Computed values

With HSE06 hybrid DFT, we obtain for orthorhombic LaO(O<sub>2</sub>) (Cmcm) (remark: the magnetic order is undecided) a magnetic moment per atom of 0.00 μB per atom.

Calculations on a (101)-oriented surface of monoclinic MgZn<sub>2</sub>Se<sub>3</sub> (Cc) with r2SCAN meta-GGA yield a γ<sub>surf</sub> of 0.46 J m⁻².

Calculations on orthorhombic ZrNbO<sub>4</sub>F (P222<sub>1</sub>) with r2SCAN meta-GGA yield a high-frequency relative permittivity of 4.27, a min. optical phonon freq. (Γ point) of 98 cm^-1 and a highest zone-centre phonon wavenumber with the longitudinal-optical (LO) correction of 930 cm^-1.

With r2SCAN meta-GGA, we obtain for a (100)-oriented surface of tetragonal MgZr<sub>3</sub>Zn<sub>4</sub> (I4/mmm) (remark: on (100), O next to Zr, H to Zn and Zr) a r²SCAN co-adsorption energy of adjacent H<sub>2</sub>O fragments of -2.26 eV.

Calculations on the (110) surface of ZnO (F-43m) with the study of adsorption in HSE06 (starting from r²SCAN's structures) (remark: at this coverage) yield a H adsorption energy (HSE06) of 0.47 eV.

Calculations on CrIrO4 (Cmmm) with r²SCAN+U yield an incompressibility of 246 GPa.

Calculations on orthorhombic CaBi<sub>2</sub> (Cmcm) with r²SCAN+rVV10 yield an incompressibility of 43 GPa.

Calculations on a (131)-oriented Ni4SiTb surface (Cmmm) (ISPIN = 1) with r2SCAN meta-GGA yield a WF of 4.15 eV.

Calculations on N in an interstitial position in monoclinic Ti<sub>3</sub>Pt<sub>7</sub> (C2/m) with r2SCAN meta-GGA yield a binding energy of a single interstitial N atom of -0.30 eV, a ΔV on adding one N atom of 7.9 Å³ and a change in total magnetic moment of the cell on adding one N atom of 0.00 Bohr magnetons.

Calculations on the (201) surface of CaRh2O4 (Pnma) with r2SCAN meta-GGA yield a γ<sub>surf</sub> of 1.87 J m⁻².

Calculations on LaIn3S6 (P21/m) with DD-r²SCANH with spin-orbit coupling yield a computed energy gap of 2.30 eV.

With RPA, on RPBE's structures, we obtain for a (111)-oriented surface of tetragonal HfRh<sub>2</sub>Au (P4/mmm) a ΔE<sub>ads</sub> of CO at the RPA level of -1.79 eV.

Calculations on BiCuSe (Pnma) with HSE06 with spin-orbit coupling yield an energy gap E<sub>g</sub> from HSE06 with spin-orbit interaction of 0.00 eV.

With r²SCAN+U, we obtain for CaMnSi2O6 (C2/c) a magnetic moment per atom of 0.00 μB per atom.

With r²SCAN+U, we obtain for the neutral O vacancy in rhombohedral Zn<sub>2</sub>Fe<sub>3</sub>CrO<sub>8</sub> (R-3m) (O-rich conditions) a formation enthalpy of 4.43 eV.

With r²SCAN+rVV10, we obtain for GaAlSb2 (R3m) a formation energy of -0.22 eV/atom.